According to DFT-HSE06, the point defect In_Al (site 1 of 3) in Ga₃Al₃P₄Sb₂ (Cm) (1 in 9) has a theoretical widest gap near the Fermi level of 1.506 eV and a theoretical gap between filled and empty levels of 1.506 eV. According to DFT-HSE06, Mg5ZnO6 (P4/mmm) has a theoretical widest gap near the Fermi level of 4.731 eV and a theoretical gap between filled and empty levels of 4.731 eV. According to HSE06+D3(BJ), the point defect Cl_Se (site 6 of 7) in Sn₂Ge₂SSe₇ (P1) (1 in 14) has a theoretical widest gap near the Fermi level of 0.454 eV and a theoretical gap between filled and empty levels of 0.000 eV. At the DFT (LDA) level, Cs2AgBiCl6 double perovskite (Fm-3m) shows a theoretical widest gap near the Fermi level of 1.482 eV and a theoretical gap between filled and empty levels of 1.482 eV. Experiment gives it a band gap of 2.77 eV (double perovskite). According to r2SCAN+rVV10, BaIn₂As₂ (P2/m) has a theoretical widest gap near the Fermi level of 0.475 eV and a theoretical gap between filled and empty levels of 0.475 eV. According to evGW0@r2SCAN, YInAlN3 (P21) has a theoretical widest gap near the Fermi level of 3.192 eV and a theoretical gap between filled and empty levels of 3.192 eV. At the DD-RSH-CAM level, the point defect Cr_Sn in Cd₂SnSe₄ (I4̄) (1 in 5) shows a theoretical widest gap near the Fermi level of 1.707 eV, a theoretical gap between filled and empty levels of 1.707 eV, a net spin moment of the cell of 2 μB and a largest spin moment on one atom of 3.132 μB. According to DFT-HSE06, a neutral Te vacancy (site 3 of 3) in HgZnSTe (P3m1) (36-atom cell) has a theoretical widest gap near the Fermi level of 1.247 eV and a theoretical gap between filled and empty levels of 1.247 eV.